monoclinic hafnia, silver in an interstitial position, charge 0, spin 1/2, about C1 symmetry, nucleus: Hf with 7 O at 2.09 to 2.32 Å and 1 Ag at 2.57 Å, 2.57 Å from the atom with the most spin by PBEsol on HSE06 geometries (remark: hardly checked against measurements for such a metal; this charge is never the stable one; the orbital term is left out, and may be large; the isotropic part lacks core polarization) -> isotropic component of the ¹⁷⁷Hf hyperfine tensor 11.1 MHz, ¹⁷⁷Hf anisotropic hyperfine parameter b (A∥ = a + 2b) 6.65 MHz